{"formula": "Au2Cu2SnSb", "sg": "I4mm, No. 107", "xc": "PET-OMat-S (machine-learned potential)", "Hill shear modulus [GPa]": 25.89, "VRH-averaged elastic modulus E [GPa]": 70.77, "elastic stiffness constant C11 [GPa]": 115.4, "elastic stiffness constant C12 [GPa]": 66.06, "elastic stiffness constant C13 [GPa]": 77.20, "elastic stiffness constant C33 [GPa]": 132.3}